Calculated properties

When a substrate-free Hf0.5Zr0.5O2 film 4 cation layers thick, cut parallel to the (001) plane of the monoclinic P21/c crystal (Hf and Zr in alternate planes, bare) is calculated with r2SCAN+rVV10 (remark: not checked against measurements), the interplanar spacing of cation planes 1 and 2, indexed from the surface with the higher vacuum energy level is 2.656 angstrom, the interplanar spacing of cation planes 2 and 3, indexed from the surface with the higher vacuum energy level is 2.656 angstrom and the interplanar spacing of cation planes 3 and 4, indexed from the surface with the higher vacuum energy level is 2.653 angstrom.
We ran ωB97M-V/SMD//B3LYP-D4 with no outer waters on MoO4²⁻ (aq) (tetrahedral, singlet) and found that its IAO partial charge of Mo is 1.81 e and its average partial charge on an oxo oxygen atom from intrinsic atomic orbital analysis is -0.95 e.
When a free-standing (100) film of 6 cation layers cut from θ (C2/m) Al2O3 (indexed on a 11.8 × 2.9 × 5.6 Å cell, 2×1 cell, with 3 H2O taken up on each face per 33 Å² cell) is calculated with LDA on r2SCAN+rVV10 geometries (remark: the same calculation in r2SCAN+rVV10 missed its lab check), the surface energy (mean of both faces, relative to the crystal and free H2O at 0 K) is -0.72 J m⁻² and the mean H2O uptake energy per molecule, relative to the adsorbate-free film (negative if downhill) is -1.104 eV.
We ran r2SCAN+rVV10 on ClF3/NiAl(110), clean surface (coverage 1.08 per nm², reacted: split into Cl (on Al and Ni) and 3 × F (on Al), 3 Cl-F bonds opened) and found that its net atomic (Bader) charge on the original adsorbate atoms is -3.40 e and its ΔΦ_ads is 1.01 eV.
We ran ωB97M-V//ωB97X-D3(BJ) on gaseous MoSCl2 (name: dichlorosulfidomolybdenum) (remark: the singlet is spin-contaminated, so the true gap is probably about twice this) and found that its relative electronic energy of the singlet (triplet = 0) is 0.27 eV.
When the reaction CrO2Br2(g) + e⁻ → CrOBr2(g) + O⁻(g) is calculated with ωB97M-V//ωB97X-D3(BJ) (remark: not checked against measurements; unsure, as CCSD(T) disagrees; the double hybrid and the other functionals disagree), the thermochemical threshold at 0 K is 1.95 eV.
We ran r²SCAN on Pt2B in P63/mmc (r2SCAN structure) (remark: the lattice has imaginary phonons at 295 K in one or more functionals) and found that its G/A (ballistic) across (0001) is 0.733 ×10¹⁵ S/m², its G/A (ballistic) across (10-10) is 0.868 ×10¹⁵ S/m², its G/A (ballistic) across (11-20) is 0.900 ×10¹⁵ S/m² and its G/A (ballistic) across (10-11) is 0.871 ×10¹⁵ S/m².
We ran transition-state theory on rev-vdW-DF2//r2SCAN+rVV10 on the reaction O-H* + MoOCl4 → O-MoOCl3* + HCl on TiN(111), with a full layer of O in the places of the next N, and H on one O in three (0.93 nm² cell, gas at 10 Pa) (remark: not checked against measurements; with estimated vibrations) and found that its activation energy from the local Arrhenius slope for gaseous product desorption at 250 °C is 0.41 eV and its base-10 logarithm of the product desorption rate constant in s⁻¹ at 250 °C is 11.0.
When substitutional Ge on the S site in greenockite (cadmium sulfide) (with the pure elements as reservoirs) is calculated with HSE (remark: not checked against measurements), the defect formation energy ΔH_D,q (q = -1, E_F = E_V) is 5.95 eV.
When SiH2(NEt2)2 adsorbed on bare MgO(100) (coverage 0.57 per nm², intact) is calculated with HSE06-D3//r2SCAN+rVV10 (remark: not checked against measurements), the adsorption energy (negative if bound) is -2.41 eV.
We ran transition-state theory on r2SCAN+rVV10 on the reaction Sn (adatom) + Si (top layer) → Sn (top layer) + Si (adatom) (an adatom's exchange into the top layer) on clean Si(001)-(2×1) under −1.5% biaxial strain (2.29 nm² cell) (remark: not checked against measurements; a bare dimer is flat rather than buckled in some state; a spin crossing wasn't calculated) and found that its log10 k (s⁻¹) for barrier crossing starting from an intermediate, 400 °C is 3.2, its log10 k (s⁻¹) for barrier crossing starting from an intermediate, 600 °C is 5.5, its log10 k (s⁻¹) for barrier crossing starting from an intermediate, 800 °C is 6.9 and its log10 k (s⁻¹) for barrier crossing starting from an intermediate, 1000 °C is 7.9.
We ran ωB97M-V/SMD//B3LYP-D4 on the GeH(GeH3)(SiH3)-SiH3 + CH3C(O)OOH reaction in water (Ge-Si bond oxidation, cluster model of SiGe) (3 further explicit waters, etchant at 1 mol/L, one-step oxidation) (remark: this method missed its lab check) and found that its ΔG of the reactant complex vs. separated reactants (25 °C) is 20.5 kJ mol⁻¹, its Gibbs energy of the transition state relative to the separated reactants (Ge-O forms, Si-O forms, Ge-Si breaks, O-O breaks and H transfer, 25 °C) is 110.2 kJ/mol and its ΔG_PC relative to isolated reactants (T = 25 °C) is -397.7 kJ mol⁻¹.